First-principles data

bare (111)-oriented aluminum surface, ordered monolayer of the carboxylic acid C7H6O2 (R-COOH → RCOO* + ½ H2, R = phenyl) | r2SCAN+rVV10 on rev-vdW-DF2 geometries (remark: this kind of calculation missed its lab check) | grafting density giving the lowest per-molecule energy (of 3.63, 4.15 and 4.84): 4.84 molecules/nm²
bare α-Al2O3(1-102), ordered monolayer of the phosphonic acid C6H7O3P (R-PO(OH)2 → RPO3H* + H*, R = phenyl, H* on a surface anion) | optB88-vdW on rev-vdW-DF2 geometries (remark: this kind of calculation missed its lab check; at one density or more, protons moved, so the layer isn't quite the equation's product) | packing density with the lower energy per molecule (2.74 vs. 4.11): 4.11 molecules/nm²